At the r2SCAN with semicore states level, an In atom (bonded to 6 O at 2.09 to 2.31 Å) in a-InGaZnO<sub>4</sub> model prepared by cooling at 3 K/ps (defect-free, quenched sample 4) (remark: such values missed their lab check, which had only other elements; a learned potential made the glass) shows a quadrupole coupling C_Q of ¹¹⁵In of 131 MHz.